PBEsol predicts that ordered YTe0.5Se1.5 (P-4m2) has a near-Fermi-level density of states (DOS, window half-width ≈ 0.4 eV) of 0.182 states/eV per atom, a largest normal-mode wavenumber at the simulation cell's Brillouin-zone center of 206.6 cm⁻¹ and a ΔH_mix relative to YTe2 (P4/nmm) and YSe2 (P4/nmm) of 15.96 meV atom⁻¹.